Calculated properties

At the r2SCAN level, Ti4Ru in R-3m shows an ω_p of 3.33 eV, a √⟨v_F²⟩ of 2.76 ×10⁵ m/s, a ρ_0 × λ of 13.5 ×10⁻¹⁶ Ω m², a lowest Drude plasma frequency of 3.26 eV, a plasma frequency along the direction where it is highest of 3.36 eV and a product of bulk resistivity and mean free path (ρ_0λ) along the optimal axis of 12.5 ×10⁻¹⁶ Ω m².
At the r²SCAN+rVV10 level, Zr3PTe3 in P21/m, no. 11 shows an elastic shear modulus of 42.3 GPa, an elastic modulus (E) of 103 GPa, a Poisson's ratio σ of 0.22, a density of 6.48 g/cm³, a modulus of hydrostatic compression of 61.5 GPa and an elastic anisotropy (universal index) of 0.44.
At the r²SCAN+U level, Ba2Ni2ClF7 in P21/m shows an effective density of states in the valence band at 300 K of 3.8e+20 cm⁻³, a separation of the two highest valence bands in the VBM spin channel of 0.04 eV and a depth of the opposite-spin valence-band top below the VBM of 0.01 eV.
According to r²SCAN + spin-orbit coupling, Sr6Mg7H26 in C2/m has a SOC-corrected r2SCAN band gap of 3.49 eV.
According to r2SCAN, SrZnSn in P63/mmc, no. 194 has a Zn NQCC (absolute value) of 29.4 MHz, a Zn NQR frequency ν_NQR (highest line) of 8.83 MHz, a V_zz(Sn) of -4.36 ×10²¹ V/m² and an EFG asymmetry (Sn) of 0.00.
According to r2SCAN, Mg14SnBi in Amm2, no. 38 has a V_zz(Sn) of 12.8 ×10²¹ V/m², an EFG asymmetry (Sn) of 0.20, a V_zz(Bi) of 21.4 ×10²¹ V/m², an EFG asymmetry (Bi) of 0.41, a Bi NQCC (absolute value) of 218 MHz and a Bi NQR frequency ν_NQR (highest line) of 35.9 MHz.
At the r2SCAN level, Hf5Ru4Ir in P4/mmm, no. 123 shows an absorptive part ε_2 of the interband dielectric function averaged from 800 to 2500 nm of 30.
At the r²SCAN+rVV10 level, Tl3Pa2PuTe6 in C2/m, no. 12 shows an absolute local spin moment on Pa including SOC of 1.21 Bohr magnetons and an absolute local spin moment on Pu including SOC of 5.07 Bohr magnetons.
According to r²SCAN+U, Cu3Mn2F12·12H2O in P-1 has a 44 component of the elastic stiffness tensor in Voigt notation of 15.8 GPa, a 55 component of the elastic stiffness tensor in Voigt notation of 14.4 GPa, a 66 component of the elastic stiffness tensor in Voigt notation of 17.6 GPa, a 14 component of the elastic stiffness tensor in Voigt notation of -1.3 GPa, a 15 component of the elastic stiffness tensor in Voigt notation of -3.6 GPa and a 16 component of the elastic stiffness tensor in Voigt notation of -4.7 GPa.
According to r2SCAN, Ba4Pu3O10 in I4/mmm, no. 139 has a distance between the nearest plutonium and oxygen atoms of 2.19 Å and a distance between the nearest barium and oxygen atoms of 2.54 Å.
According to r²SCAN+U, MnInF5 in C2/c, no. 15 has an effective mass of electrons along the crystallographic b axis of 0.53 m_0 and an effective electron mass m*_e (⊥ to that direction) of 0.55 m_0.
At the r²SCAN+rVV10 level, C7H5BrO2 in C2/c, no. 15 shows an effective electron mass along a* of 8.5 m_0, an effective mass of electrons along the crystallographic b axis of 14 m_0 and an electron effective mass m_e* along the c direction of 33 m_0.